Computed values

* amorphous-phase InGaZnO₄, metal atom (of those within 4 Å) whose 1s level changes most at interstitial H (charge +1): r²SCAN ΔSCF (remark: not checked against measurements; a learned potential made the glass; without the cell's charged background, about 0.2 eV higher per unit of positive charge; some sites aren't minima in HSE06; some sites include a lasting rearrangement of the glass) core-level Zn 2p binding-energy shift (relative to its element's mean in the defect-free film, mean over 25 sites where that is Zn) 0.11 eV, core-level Zn 2p binding-energy shift (relative to its element's mean in the defect-free film, lowest of 25 sites where that is Zn) -0.43 eV, core-level Zn 2p binding-energy shift (relative to its element's mean in the defect-free film, highest of 25 sites where that is Zn) 0.67 eV, core-level Zn 2p binding-energy shift (relative to its element's mean in the defect-free film, mean over the 16 sites where it's bonded to 4 O) 0.12 eV, core-level Zn 2p binding-energy shift (relative to its element's mean in the defect-free film, mean over the 8 sites where it's bonded to 5 O) 0.04 eV